First-principles data

* Mg solute in the Σ19 (331)/[1-10] symmetrical tilt grain boundary of fcc Al, substituting for Al 1.9 Å from the boundary plane, one solute atom per 0.87 nm²: r2SCAN (remark: this method missed its lab check) segregation energy relative to a substitutional site in bulk Al (negative = favorable segregation) -0.19 eV